Calculated properties

DFT-PBE gives the (101) facet of rutile TiO2 (P4_2/mnm, no. 136) (10.0 Å thick) a surface energy of 0.90 J/m². In the lab, TiO2 (rutile, P42/mnm) shows a mean surface energy of 2.2 J/m² (anhydrous surface). DFT (LDA) predicts that the (001) surface of rock-salt NbC (Fm-3m) (11.1 Å film) (remark: doubtful: it includes the strain energy of another functional's geometry) has a surface energy of 1.88 J/m². In experiments on NbC (Fm-3m), the mean surface energy is 2.35 J/m².